First-principles data

amorphous SiO2 film surface with an areal OH density of 4.1/nm², reaction [C6H4N3]* + Mo(CO)6 → [C6H4N3]Mo(CO)5* + CO at a full inhibitor layer of benzotriazole (bound by benzotriazole + OH* → C6H4N3* + H2O; 2.1 per nm²), less one molecule per cell,, 1.45 nm² cell, gas at 10 Pa by transition-state theory on optB88-vdW//r2SCAN+rVV10 (remark: not checked against measurements; from a constrained structure, not a true saddle; one patch of a glass that a learned potential made; the reference layer relaxed to a lower form; the slab has a lower form; with estimated vibrations) → log10 of the net rate per site in s⁻¹, ignoring competing reactions (150 °C) -8.5, log10 of the net rate per site in s⁻¹, ignoring competing reactions (250 °C) -6.8, log10 of the net rate per site in s⁻¹, ignoring competing reactions (350 °C) -5.6
amorphous Si3N4 with 4.3 NH2 and 4.3 NH per nm², reaction Ru(PhEt)(Et-chd) → Ru(PhEt)* + Et-chd (Ru(PhEt)(Et-chd) = (1-ethyl-1,4-cyclohexadiene)(ethylbenzene)ruthenium), 1.16 nm² cell, gas at 10 Pa by transition-state theory on rev-vdW-DF2//r2SCAN+rVV10 (remark: this method missed its lab check on sticking probabilities; a lower path may exist; an approximate top, which may be no true saddle; crowded by its periodic images; its edge-sharing tetrahedra may be unusually reactive; one patch of a glass that a learned potential made; the slab has a lower form) → log10 of the net rate per site in s⁻¹, ignoring competing reactions (150 °C) -18.1, log10 of the net rate per site in s⁻¹, ignoring competing reactions (250 °C) -14.4, log10 of the net rate per site in s⁻¹, ignoring competing reactions (350 °C) -12.0, log10 of the net rate per site in s⁻¹, ignoring competing reactions (450 °C) -10.2
bare Ru(0001) slab, reaction Ti(NMe2)4 → C8H23N4Ti* + H* (by C-H scission; Ti(NMe2)4 = tetrakis(dimethylamido)titanium) at a full inhibitor layer of butanethiol (bound by BuSH → C4H9S* + ½ H2; 5.7 per nm²), less one molecule per cell,, 1.57 nm² cell, gas at 10 Pa by transition-state theory on r2SCAN+rVV10 (remark: not checked against measurements; a product has no bond to the surface, and might desorb; an unconfirmed saddle; assumes that the H is carried off; with estimated vibrations) → log10 of the net rate per site in s⁻¹, ignoring competing reactions (150 °C) -24.0, log10 of the net rate per site in s⁻¹, ignoring competing reactions (250 °C) -20.8, log10 of the net rate per site in s⁻¹, ignoring competing reactions (350 °C) -18.5